Calculated properties

RPBE//rev-vdW-DF2 gives the reaction Al(CH3CH(CH2)CH3)2(acac)* → Al(CH3CH(CH2)CH3)(acac)* + CH3CH(CH2)CH3* on Al/Cu-terminated η2-CuAl(001) (axes b < c < a) (acac: acetylacetonate) (remark: this method puts whole depositions too far uphill) a ΔE of reaction with adsorbates at infinite separation of -0.71 eV.
r²SCAN+rVV10//rev-vdW-DF2 predicts that the reaction CH3OH* → CH3O* + H* on Ru(0001) precovered with 5.9 CH3 per nm² (1.02 nm² cell) (remark: not checked against measurements) has a ΔE of reaction with adsorbates at infinite separation of -0.52 eV.
rev-vdW-DF2 gives the reaction of adsorbed H2O2 with adsorbed Cl to give adsorbed OOH and adsorbed HCl on Rh(111) pre-covered with 6.0 Cl atoms per nm² (in-plane cell area 1.01 nm²) (remark: not checked against measurements; an adsorbed state may be short-lived) a ΔE of reaction with adsorbates at infinite separation of 0.96 eV.
rev-vdW-DF2 gives the dissociation of adsorbed Al(CH3)3 into adsorbed Al(CH3)2 and CH3 on the Al-terminated θ-CuAl2(001) surface bearing 2.2 hfac per nm² (1.83 nm² cell, hfac: hexafluoroacetylacetonate) (remark: this method puts whole depositions too far uphill; the layer rearranges into a lower form than its reference; the surface itself rearranges; the layer has a lower arrangement that the search missed; the search may have missed a lower arrangement of the layer) a ΔE of reaction with adsorbates at infinite separation of -0.46 eV.